A neutral S vacancy (V_S) (site 5 of 5) in monoclinic ordered Mg0.4Zn0.6S (Cm) (30-site supercell) was studied in TPSS, where its calculated maximum bandgap in the neighbourhood of the Fermi energy equals 1.976 eV and its calculated highest occupied to lowest unoccupied eigenvalue gap equals 1.976 eV.
orthorhombic ordered Si0.5Ge0.5O2 (Cmmm) (biaxial ε∥ = -2.25% on (001) ≡ {001}_tet) was studied in r²SCAN+D3(BJ), where its calculated maximum bandgap in the neighbourhood of the Fermi energy equals 4.199 eV and its calculated highest occupied to lowest unoccupied eigenvalue gap equals 4.199 eV.